Formula  Space group  Method  Result
FrAtBr  I4/mmm  DFT (r2SCAN)  average volume per atom 54 A^3/atom
rhombohedral TlTcKH₉  R3  DFT (r2SCAN)  average volume per atom 14 A^3/atom
Sr2ThHfO6  R3  PBE0  formation energy -3.4 eV per atom
hexagonal NiLaSb  P6₃/mmc  r²SCAN+rVV10  total magnetic moment per atom 0.0 Bohr magnetons per atom
tetragonal FeCuKSe₂  I-4m2  DFT (r2SCAN)  total magnetic moment per atom 0.0 Bohr magnetons per atom
trigonal Al₂Zr₄C₅  P-3m1  DFT (r2SCAN)  mass density 5.75 g cm⁻³; formation energy with respect to competing phases 64 meV per atom; cohesive energy (E_coh) 6.93 eV per atom; electronic DOS g(E_F) 0.29 per eV per atom
cubic Al₂NiCo  Fm-3m  DFT (r2SCAN)  mass density 6.09 g cm⁻³; formation energy with respect to competing phases -8 meV per atom; cohesive energy (E_coh) 4.75 eV per atom; electronic DOS g(E_F) 0.21 per eV per atom
monoclinic Mo₂LiSbO₈  C2/c  DFT (r2SCAN)  formation energy -2.0 eV per atom
triclinic V₂B₂O₅  P-1  r²SCAN+U  formation energy -2.5 eV per atom
cubic GaMn₃N  Pm-3m  DFT (r2SCAN)  spin polarisation of the current along its most favourable direction 0.0 %; maximum altermagnetic spin splitting 0.00 eV; mean altermagnetic band splitting 0.000 eV
Mn2NiAl  Pmma  r²SCAN+rVV10  average volume per atom 13 A^3/atom
VOF  Pmn21  hybrid DFT (HSE06)  calculated minimum direct band gap 2.41 eV